BaGe2Te4 (#87) | r²SCAN+rVV10 | minimum germanium–tellurium bond distance d_min 2.72 Å | minimum barium–tellurium bond distance d_min 3.54 Å